Within HSE06, Sn$_{19}$Zn$_{4}$Sr$_{3}$Ba (R3m) is found to have a calculated bandgap energy of 0.4 eV. rutile-type VF$_{2}$ was studied in r2SCAN+U, where its shear modulus of elasticity equals 29 GPa and its elastic modulus equals 81 GPa. Within r2SCAN, the (0001) surface of CaBi2O6 (P-31m) is found to have a specific surface energy of 0.7 J/m^2. GaLiGeSi$_{4}$As$_{2}$ (R3m) was studied in HSE06, where its calculated bandgap energy equals 0.4 eV. MoB$_{3}$As$_{5}$ (P6$_{3}$mc) was studied in r2SCAN, where its cell volume per atom equals 15 Å^3/atom. PbBiFeTiO6 (R3) was studied in r2SCAN+U, where its shear modulus of elasticity equals 43 GPa and its elastic modulus equals 113 GPa. CuHg2GaTe4 (I-42m) was studied in HSE06, where its formation energy per atom equals -0.3 eV atom⁻¹. Cu$_{2}$SCl (P$\bar{3}$m1) was studied in r2SCAN, where its minimum plasma energy over polarizations equals 0.37 eV, its second-highest principal plasma energy divided by the highest equals 1, its total solar absorptance of a smooth, flat surface equals 59 %, its daylight transmittance at a film thickness of 200 nm equals 13 %, its Q$_{LSP}$ (−ε′/ε″) at 555 nm equals 0.00 and its optical reflectivity at a wavelength of 555 nm equals 6 %. Cd$_{2}$MgSb$_{2}$ (P4$_{2}$/nmc) (temperature: 300) was studied in r2SCAN, where its phonon thermal conductivity κ$_{ph}$ in the direction where it is highest, from the Boltzmann equation with r2SCAN at room temperature equals 0.74 W/m-K, its r2SCAN-BTE orientationally averaged lattice thermal conductivity at room temperature in the isotopically pure limit equals 0.70 W/m-K, its r2SCAN BTE 4ph share of heat-carrying phonon scattering at room temperature equals 19.8 %, its phonon mean free path at 50% cumulative lattice thermal conductivity at room temperature (BTE, r2SCAN) equals 20.7 nm, its lattice contribution to the thermal conductivity along a at room temperature (Boltzmann transport, r2SCAN functional) equals 0.74 W/m-K and its b-axis lattice thermal conductivity at room temperature from the Boltzmann transport equation with r2SCAN equals 0.74 W/m-K. SnRhSbO$_{6}$ (Cmmm) was studied in r2SCAN, where its ε$_{∞}$ (r2SCAN) equals 5.53. Within r2SCAN, CdZnGe2As4 (I-4) is found to have a bulk elastic modulus of 65 GPa. Within r2SCAN+rVV10, SnNaS$_{2}$ (Fd$\bar{3}$m) is found to have a net magnetic moment μ of 0.0 μ_B/atom. Within r2SCAN, Ti$_{3}$ZnBi$_{2}$Sr$_{2}$O$_{12}$ (P4$_{2}$cm) is found to have a cell volume per atom of 13 Å^3/atom. Within r2SCAN, Mo$_{2}$TiC$_{3}$ (P$\bar{3}$m1) is found to have a bulk elastic modulus of 318 GPa. Be$_{2}$Cu (I4/mmm) was studied in r2SCAN, where its net magnetic moment μ equals 0.0 μ_B/atom. Within r2SCAN, CrAl$_{2}$MnN$_{4}$ (I$\bar{4}$) is found to have a calculated bandgap energy of 0.8 eV. Sn$_{2}$ZrO$_{6}$ (Cmmm) was studied in DD-r2SCANH with spin-orbit coupling, where its calculated bandgap energy equals 4.3 eV. Within HSE06, ScYLi$_{2}$Ge$_{2}$ (P$\bar{4}$m2) (temperature: 300) is found to have a phonon thermal conductivity in the direction of highest conductivity at room temperature from HSE06 Boltzmann transport calculations of 10.13 W/m-K, an average lattice thermal conductivity without isotope scattering at room temperature from the Boltzmann transport equation using HSE06 of 9.74 W/m-K, a fraction of the scattering of heat-carrying phonons arising from four-phonon (4ph) processes in an HSE06 Boltzmann transport calculation at room temperature of 10.5 %, a phonon mean free path at which the normalized cumulative κ$_{L}$ reaches 0.5 (BTE with HSE06, T = 300 K) of 80.5 nm, a lattice thermal conductivity κ$_{a}$ at room temperature (Boltzmann transport, HSE06 hybrid functional) of 10.13 W/m-K and a HSE06 phonon thermal conductivity in the b direction at room temperature from Boltzmann transport theory of 10.13 W/m-K. Within r2SCAN with the coupling to phonons, Y$_{2}$CaSe$_{3}$ (P$\bar{3}$m1) is found to have a linear specific heat coefficient γ$_{el}$ (r2SCAN, incl. any SOC correction) of 7.23 mJ/(mol K²). Within Meep, on r2SCAN with the gap of HSE06, WInBaKO$_{6}$ (F$\bar{4}$3m) is found to have an extinction ratio of the wire-grid polariser at a wavelength of 248 nm of 4.6 dB and a pass-axis transmittance of the wire grid at 248 nm of 85 %. Within Boltzmann equation in the hybrid HSE06, V$_{3}$AlO$_{6}$F$_{2}$ (Pmmn) (remark: without scattering by spins, k-mesh untested) is found to have a HSE06 anisotropy ratio (max/min) of the lattice thermal conductivity at room temperature of 6.2, a smallest principal value of the lattice thermal conductivity tensor at room temperature (HSE06) of 5.23 W/m-K and a HSE06-BTE ⟨κ$_{l}$⟩ at room temperature of 20.74 W/m-K. ScYTe$_{3}$Se (P$\bar{1}$) was studied in r2SCAN, where its bulk elastic modulus equals 42 GPa. Al$_{3}$Be$_{2}$BS$_{8}$ (P1) was studied in r2SCAN, where its net magnetic moment μ equals 0.0 μ_B/atom. Sn$_{2}$InNi$_{3}$ (P6/mmm) was studied in r2SCAN, where its electrical resistivity at 300 K equals 8 μΩ cm.